DFT results

At the phonons alone in PBEsol, at 300 K level, Nb2MoAu2 [I4/mmm, No. 139] shows an electron MFP at room temperature of 6.8 nm.

At the phonons alone in PBEsol, at 300 K level, NaSrCu2P2 [P-3m1, No. 164] shows an electron MFP at room temperature of 19.5 nm.

At the phonons alone in PBEsol, at 300 K level, Y2RuIn [P4/mmm, No. 123] shows an electron MFP at room temperature of 8.6 nm.

At the phonons alone in PBEsol, at 300 K level, Sc4AgC2I [P-6m2, No. 187] shows an electron MFP at room temperature of 4.2 nm.

According to phonons alone in PBEsol, at 300 K, CsRh2As2 [I4/mmm, No. 139] has an electron MFP at room temperature of 12.4 nm.

According to phonons alone in PBEsol, at 300 K, V2CAs MAX phase has an electron MFP at room temperature of 4.4 nm.

At the phonons alone in PBEsol, at 300 K level, CaMg2Pt2 [P4/mmm, No. 123] shows an electron MFP at room temperature of 22.1 nm.

According to phonons alone in PBEsol, at 300 K, Hf3HgB4 [P-6m2, No. 187] has an electron MFP at room temperature of 17.7 nm.

At the phonons alone in PBEsol, at 300 K level, RaSi [Cmcm, No. 63] shows an electron MFP at room temperature of 8.9 nm.

According to phonons alone in PBEsol, at 300 K, SrNiN [P42/mmc, No. 131] has an electron MFP at room temperature of 33.2 nm.

At the phonons alone in PBEsol, at 300 K level, Zr3Ti3PtBi2 [P-62m] shows an electron MFP at room temperature of 1.9 nm.

According to phonons alone in PBEsol, at 300 K, LiMg4In [Cmmm, No. 65] has an electron MFP at room temperature of 15.2 nm.